Computed values

| Crystal | Space group | Functional | Result | observed |
|---|---|---|---|---|
| Hf₃HF₁₁ | Iba2 | r²SCAN | mass density 6.71 g/cm³; cohesive energy 5.77 eV/atom | - |
| Sr₅Au₄Te₃ | P3̄m1 | r2SCAN+rVV10 | mass density 7.14 g/cm³; formation energy ΔEcp relative to the most competing phases 47 meV/atom; cohesive energy 4.06 eV/atom; electronic density of states at the Fermi level N(EF) 0.24 per eV per atom | - |
| Fr₂PoO₃ | P2₁/c | r²SCAN | mass density 7.20 g/cm³; formation energy ΔEcp relative to the most competing phases -86 meV/atom | - |
| CrB-type ZrPt | - | r²SCAN | mass density 12.42 g/cm³; formation energy ΔEcp relative to the most competing phases -136 meV/atom; cohesive energy 6.89 eV/atom; electronic density of states at the Fermi level N(EF) 0.38 per eV per atom | - |
| Y₄CuS₃ | I4/mmm | r²SCAN | mass density 4.94 g/cm³; formation energy ΔEcp relative to the most competing phases 36 meV/atom; electronic density of states at the Fermi level N(EF) 0.65 per eV per atom | - |
| Li₃Ge | R3m | r²SCAN | mass density 2.58 g/cm³; formation energy ΔEcp relative to the most competing phases 13 meV/atom; cohesive energy 2.52 eV/atom; electronic density of states at the Fermi level N(EF) 0.16 per eV per atom | - |
| SrCu₂P₂ | I4/mmm | r²SCAN | mass density 5.51 g/cm³; electronic density of states at the Fermi level N(EF) 0.22 per eV per atom | - |
| Hg₃BO₃ | R3̄c | r²SCAN | mass density 8.11 g/cm³; formation energy ΔEcp relative to the most competing phases 52 meV/atom; cohesive energy 3.36 eV/atom | - |
| Ag₃AuTe₂ | I4₁32 | r2SCAN+rVV10 | mass density 9.25 g/cm³; formation energy ΔEcp relative to the most competing phases 1 meV/atom; cohesive energy 3.13 eV/atom | density 9.214 g/cm³ (petzite, X-ray) |
| YBiTe₄ | P4/nmm | r2SCAN+rVV10 | mass density 7.38 g/cm³; formation energy ΔEcp relative to the most competing phases 80 meV/atom; cohesive energy 3.56 eV/atom; electronic density of states at the Fermi level N(EF) 0.31 per eV per atom | - |
| Pb2TeI2 | R-3m | vdW-DF3-opt2 | mass density 6.79 g/cm³; formation energy ΔEcp relative to the most competing phases 9 meV/atom | - |
| monoclinic Ga₂O₃ | - | r2SCAN+rVV10 | mass density 5.98 g/cm³; formation energy ΔEcp relative to the most competing phases -367 meV/atom; cohesive energy 5.07 eV/atom | density 5.95 g/cm³ (β), cohesive energy 4.94 eV per atom (heats of formation) |
| Li₂TmZn₄ | P6₃/mmc | r²SCAN | mass density 6.30 g/cm³; formation energy ΔEcp relative to the most competing phases 44 meV/atom; electronic density of states at the Fermi level N(EF) 0.42 per eV per atom | - |
| SrSiN₂ | P2₁/c | r2SCAN+rVV10 | mass density 4.38 g/cm³; formation energy ΔEcp relative to the most competing phases -93 meV/atom; cohesive energy 5.55 eV/atom | - |
| nitratine (NaNO₃) | - | r²SCAN | mass density 2.32 g/cm³; formation energy ΔEcp relative to the most competing phases -249 meV/atom; cohesive energy 3.88 eV/atom | density 2.27 g/cm³ (293 K), cohesive energy 1795.4 kJ/mol (enthalpy of atomisation at 298 K) |
| CdSbAsO₆ | P312 | r²SCAN | mass density 6.25 g/cm³; formation energy ΔEcp relative to the most competing phases 18 meV/atom; cohesive energy 4.07 eV/atom | - |
| Al₂CF₂ | I4̄m2 | r2SCAN+D4 | mass density 2.84 g/cm³; formation energy ΔEcp relative to the most competing phases 224 meV/atom | - |
| BaPd₂P₂ | I4/mmm | GGA-PBEsol | mass density 6.81 g/cm³; electronic density of states at the Fermi level N(EF) 0.67 per eV per atom | - |
| Y₅InGe₂ | Cmcm | r²SCAN | mass density 5.50 g/cm³; formation energy ΔEcp relative to the most competing phases 10 meV/atom; cohesive energy 4.64 eV/atom; electronic density of states at the Fermi level N(EF) 0.48 per eV per atom | - |
| AuSbTe | Pca2₁ | r2SCAN+D4 | mass density 8.64 g/cm³ | - |
| Bi2HgTe4 | R-3m | rev-vdW-DF2 | mass density 8.16 g/cm³; formation energy ΔEcp relative to the most competing phases 23 meV/atom; electronic density of states at the Fermi level N(EF) 0.04 per eV per atom | - |
| NbMoO₅(OH) | Pc | r²SCAN | mass density 4.31 g/cm³; cohesive energy 5.71 eV/atom | - |
| Cs₂LiRhF₆ | Fm3̄m | r2SCAN+rVV10 | mass density 5.33 g/cm³; formation energy ΔEcp relative to the most competing phases 29 meV/atom; cohesive energy 4.10 eV/atom | - |
| Ta2AuBe2 | P4/mbm | r²SCAN | mass density 14.15 g/cm³; formation energy ΔEcp relative to the most competing phases -26 meV/atom; cohesive energy 5.63 eV/atom; electronic density of states at the Fermi level N(EF) 0.32 per eV per atom | - |